Computed values

| crystal | functional | specific interfacial energy [J m-2] |
|---|---|---|
| Ho on a CdS (000-1) substrate | r2SCAN | -4.70 |